ordered Cd0.25Zn0.75S0.75Te0.125Se0.125 (Pm, #6) by PBEsol → cell volume per atom 22.0 Å³ per atom
PtPdGe2 (Pmn21) by PET-OMat-S (machine-learned potential) → cell volume per atom 16.8 Å³ per atom